First-principles data

According to MACE-MPA-0 (machine-learned potential), Mn3Co (I4/mmm) has an energy of formation of -0.1 eV/atom.

At the r²SCAN level, Y8O3N3 (C222) shows an energy of formation of -2.2 eV/atom.

According to WC, Pd6Cu2Ge (P-62m) (remark: doubtful: it includes the strain energy of another functional's geometry) has an energy of formation of -0.2 eV/atom.

At the SevenNet-l3i5 (machine-learned potential) level, BaZn2Al (R-3m) shows an energy of formation of -0.2 eV/atom.